Simulation summary

At the rev-vdW-DF2//r2SCAN+rVV10 level, the reaction O-[C5H13O2Si]* + HfCl4 → O-HfCl3* + [C5H13O2Si]Cl* at a full inhibitor layer of trimethoxy(propyl)silane (bound by Si(nPr)(OMe)3 + H* → SiC5H13O2* + CH4O; 2.0 per nm²), less one molecule per cell, on amorphous TiO2 with 4.1 OH per nm² (1.46 nm² cell) (remark: not checked against measurements; one patch of a glass that a learned potential made) shows an ETS relative to the separated reactants of -0.21 eV and an Ea from the adsorbed state of 1.29 eV.

At the HSE06-D3(BJ)//r2SCAN+rVV10 level, the reaction SiMe3(NHSiMe3) → hmds* + H* (by N-H scission, opening one of the surface's Si-O bonds; SiMe3(NHSiMe3) = hexamethyldisilazane) on amorphous SiO2 with 4.1 OH/nm² (1.45 nm² cell) (remark: r2SCAN+rVV10 missed its lab check on barriers; one patch of a glass that a learned potential made; the slab has a lower form) shows an ETS relative to the separated reactants of 0.03 eV.

At the rev-vdW-DF2//r2SCAN+rVV10 level, the reaction Mo(NMe2)4 → C8H23MoN4* + H* (by C-H scission; Mo(NMe2)4 = tetrakis(dimethylamido)molybdenum) at a full inhibitor layer of butanethiol (bound by BuSH → C4H9S* + ½ H2; 5.9 per nm²) on Mo(110) (clean surface) (1.54 nm² cell) (remark: not checked against measurements; a structure isn't fully relaxed; from a constrained structure, not a true saddle; its electronic state is in doubt; the inhibitors move aside, over an unknown barrier) shows an ETS relative to the separated reactants of 6.73 eV, an Ea from the adsorbed state of 7.14 eV and a transition-state destabilization by the inhibitor (positive if raised), inhibited minus uninhibited surface at their respective best sites of 10.27 eV.

At the PBE0-D3(BJ) on r2SCAN+rVV10 geometries level, the reaction Si-CH3 + NH3 → Si-NH2 + CH4 of one molecule with one Si-CH3 bond in a-SiCN:H (39 at.% H, Si36N22C28H54) (at one 1.87 Å bond picked as typical, with the attacked Si bonded to 1 N and 3 C, and the leaving C to 3 H and 1 Si at angles of 105°, 113° and 116° to the bond) (remark: barely checked against measurements; the glass is a bond-switching model; probably about 0.2 eV too low, to judge by coupled cluster on molecules) shows a transition-state energy relative to the gas-phase molecule and pristine glass of 2.21 eV and an activation energy relative to the molecule's lowest-energy state next to the bond of 0.88 eV.

According to r2SCAN+rVV10, the reaction O-H* + HfCl4 → O-HfCl3* + HCl at a full inhibitor layer of bis(dimethylamino)dimethylsilane (bound by SiMe2(NMe2)2 + H* → SiC4H12N* + C2H7N; 3.1 per nm²) on amorphous Ta2O5 with 4.7 OH/nm² (1.27 nm² cell) (remark: not checked against measurements; an unconfirmed saddle; one patch of a glass that a learned potential made; the slab has a lower form) has an ETS relative to the separated reactants of 0.79 eV, an Ea from the adsorbed state of 1.22 eV and a transition-state destabilization by the inhibitor (positive if raised), inhibited minus uninhibited surface at their respective best sites of 2.17 eV.

According to r2SCAN+rVV10, the reaction Si-O + HF → Si-F + H-O of one molecule with one Si-O bond in amorphous Si36F8O68 representing fluorosilicate glass (SiOF) with 7 at.% F (at one 1.63 Å bond picked for a low product, with the attacked Si bonded to 4 O, and the leaving O to 2 Si at an angle of 123° to the bond) (remark: barely checked against measurements; the glass is a bond-switching model; probably about 0.2 eV too low, to judge by coupled cluster on molecules) has a transition-state energy relative to the gas-phase molecule and pristine glass of 0.73 eV and an activation energy relative to the molecule's lowest-energy state next to the bond of 1.18 eV.

According to optB88-vdW//r2SCAN+rVV10, the reaction Mo(CO)6 → Mo(CO)5* + CO at a full inhibitor layer of butanoic acid (bound by nPrCOOH + NH2* → C4H7O2* + NH3; 4.3 per nm²), less one molecule per cell, on amorphous Si3N4 film surface with NH2 and NH site densities of 4.3 and 4.3 nm⁻², respectively (1.16 nm² cell) (remark: not checked against measurements; an unconfirmed saddle; its edge-sharing tetrahedra may be unusually reactive; one patch of a glass that a learned potential made; the slab has a lower form) has an ETS relative to the separated reactants of 0.90 eV, an Ea from the adsorbed state of 1.72 eV and a transition-state destabilization by the inhibitor (positive if raised), inhibited minus uninhibited surface at their respective best sites of 0.48 eV.

According to rev-vdW-DF2//r2SCAN+rVV10, the reaction O-H* + Hf(NMe2)4 → O-Hf(NMe2)3* + HNMe2 (Hf(NMe2)4 = tetrakis(dimethylamido)hafnium) at a full inhibitor layer of 2,2,6,6-tetramethyl-3,5-heptanedione (enol) (bound by Hthd + OH* → C11H19O2* + H2O; 1.7 per nm²) on amorphous HfO2 with 6.7 OH/nm² (1.19 nm² cell) (remark: not checked against measurements; a surface atom is drawn up, over an unknown barrier; an unconfirmed saddle; one patch of a glass that a learned potential made) has an ETS relative to the separated reactants of 1.42 eV, an Ea from the adsorbed state of 1.99 eV and a transition-state destabilization by the inhibitor (positive if raised), inhibited minus uninhibited surface at their respective best sites of 3.09 eV.

According to r2SCAN+rVV10, the reaction AlMe2(OiPr) → AlMe(OiPr)* + Me* (AlMe2(OiPr) = isopropoxodimethylaluminium) at a full inhibitor layer of aniline (bound by aniline → C6H6N* + ½ H2; 1.9 per nm²), less one molecule per cell, on bare Ru(0001) (1.57 nm² cell) (remark: not checked against measurements; from a constrained structure, not a true saddle) has an ETS relative to the separated reactants of -2.59 eV.

According to HSE06-D3(BJ)//r2SCAN+rVV10, the reaction MoOF4 → MoOF3* + F* at a full inhibitor layer of aniline (bound by aniline + OH* → C6H6N* + H2O; 4.5 per nm²) on amorphous Al2O3 with 7.2 OH/nm² (1.11 nm² cell) (remark: not checked against measurements; from a constrained structure, not a true saddle; one patch of a glass that a learned potential made; the slab has a lower form; the top may be a constrained point on the way into the layer) has an ETS relative to the separated reactants of 0.79 eV and a transition-state destabilization by the inhibitor (positive if raised), inhibited minus uninhibited surface at their respective best sites of 1.40 eV.

According to optB88-vdW//r2SCAN+rVV10, the reaction Zr(NMe2)4 → Zr(NMe2)3* + NMe2* (Zr(NMe2)4 = tetrakis(dimethylamido)zirconium) at a full inhibitor layer of (dimethylamino)trimethylsilane (bound by SiMe3(NMe2) → SiC5H14N* + ½ H2; 2.0 per nm²) on W(110) (clean surface) (1.48 nm² cell) (remark: not checked against measurements; other bonds change too; the inhibitors move aside, over an unknown barrier) has an ETS relative to the separated reactants of 0.79 eV, an Ea from the adsorbed state of 1.70 eV, a transition-state destabilization by the inhibitor (positive if raised), inhibited minus uninhibited surface at their respective best sites of 3.91 eV and a ΔE_rxn (separated reactants → adsorbed products) of 0.01 eV.

At the PBE0-D3(BJ) on r2SCAN+rVV10 geometries level, the reaction Si-C + NH3 → Si-NH2 + H-C of one molecule with one Si-C bond in hydrogenated amorphous silicon carbide (SiC:H) with 42% H (modelled as Si40C44H60) (at one 1.91 Å bond picked for a low transition state and for a low product, with the attacked Si bonded to 1 H and 3 C, and the leaving C to 1 H and 3 Si at angles of 101°, 103° and 131° to the bond) (remark: barely checked against measurements; the glass is a bond-switching model; probably about 0.2 eV too low, to judge by coupled cluster on molecules) shows a transition-state energy relative to the gas-phase molecule and pristine glass of 1.02 eV and an activation energy relative to the molecule's lowest-energy state next to the bond of 1.01 eV.

At the rev-vdW-DF2 on r2SCAN+rVV10 geometries level, the reaction P=O + NH3 → P(NH2)-OH of one molecule with one P=O bond in B/P co-doped amorphous silica (3 B and 2 P per 14 Si, Si28B6P4O75 supercell) (mean over 3 typical bonds) (remark: barely checked against measurements; the glass is a bond-switching model; probably about 0.2 eV too low, to judge by coupled cluster on molecules) shows a transition-state energy relative to the gas-phase molecule and pristine glass of 1.39 eV.

According to optB88-vdW//r2SCAN+rVV10, the reaction [C8H17S]* + Ru(EtCp)2 → EtCp* + [C8H17S]Ru(EtCp) (Ru(EtCp)2 = bis(ethylcyclopentadienyl)ruthenium) at a full inhibitor layer of 1-octanethiol (bound by OctSH → C8H17S* + ½ H2; 6.1 per nm²), less one molecule per cell, on Cu(111) (clean surface) (1.48 nm² cell) (remark: not checked against measurements; a higher saddle may lie on the way; an inhibitor lifts off the surface, over an unknown barrier; from a constrained structure, not a true saddle; includes a rearrangement of the surface; the top may be a constrained point on the way into the layer) has an ETS relative to the separated reactants of 1.73 eV.

According to r2SCAN+rVV10, the reaction SiMe3(NMe2) → SiMe3* + NMe2* (with further changes of bonds; SiMe3(NMe2) = (dimethylamino)trimethylsilane) on bare C54-TiSi2(001) (1.57 nm² cell) (remark: this method missed its lab check on barriers; the slab has a lower form) has an ETS relative to the separated reactants of -0.10 eV.

According to r2SCAN+rVV10, the reaction Si-O + H2O → Si-OH + H-O of one molecule with one Si-O bond in amorphous Si4O5N2 (at one 1.62 Å bond picked as typical, with the attacked Si bonded to 3 O and 1 N, and the leaving O to 2 Si at an angle of 124° to the bond) (remark: barely checked against measurements; a learned potential made the glass; probably about 0.2 eV too low, to judge by coupled cluster on molecules; the attacked bond doesn't fully break; a higher saddle may lie on the way) has a transition-state energy relative to the gas-phase molecule and pristine glass of 1.31 eV and an activation energy relative to the molecule's lowest-energy state next to the bond of 1.87 eV.